DFT results

Li3TaO4 (space group P2/c) by r²SCAN -> n-type DOS effective mass 1.7 mₑ, N_C (300 K) 5.7e+19 per cm³, ΔE to next CB 0.00 eV, effective mass of holes 2.8 mₑ, hole DOS effective mass 7.0 mₑ, effective density of states in the valence band at room temperature 4.6e+20 per cm³
CaHfSi2O7 (space group C2) by r²SCAN -> valence-band separation E_v1 − E_v2 0.14 eV
hafnium zirconium titanium nitride HfZrTi2N4 (space group P2/m, monoclinic) by r²SCAN -> N 2p PDOS per atom integrated over occupied states 4.2, occupied N 2p band center relative to the Fermi level -5.51 eV
CaAu11Ga intermetallic (space group C2/m, monoclinic) by r²SCAN -> ⟨q_Bader⟩(Ca) 1.54 e, ⟨q_Bader⟩(Au) -0.21 e, ⟨q_Bader⟩(Ga) 0.78 e
Zn2Ga3Al intermetallic (space group P21/m, monoclinic) by r²SCAN -> Zn 3d PDOS per atom integrated over occupied states 9.9, occupied Zn 3d band center relative to the Fermi level -7.88 eV, Ga 4s PDOS per atom integrated over occupied states 1.2, occupied Ga 4s band center relative to the Fermi level -6.39 eV, Ga 4p PDOS per atom integrated over occupied states 2.4, occupied Ga 4p band center relative to the Fermi level -3.77 eV
RuIrGa2 intermetallic (space group P4/mmm, tetragonal) by r²SCAN -> reflectance at 450 nm 43 %, reflectance at 550 nm 40 %, reflectance at 633 nm 35 %, reflectance at 650 nm 34 %
Ba2FeV2O8(OH) (space group P21/m, monoclinic) by r2SCAN+U -> ⟨q_Bader⟩(Ba) 1.67 e, ⟨q_Bader⟩(Fe) 1.98 e, ⟨q_Bader⟩(V) 2.25 e, ⟨q_Bader⟩(O) -1.16 e, ⟨q_Bader⟩(H) 0.63 e
C16H11ClN2OS2 (space group P-1, triclinic) by r2SCAN+rVV10 shifted to the HSE06 gap -> refractive index extrapolated to infinite wavelength 1.88, high-frequency dielectric constant 3.55, n at 589 nm 1.97, birefringence in the long-wavelength limit 0.442, Δn at 589 nm 0.550, constringence 11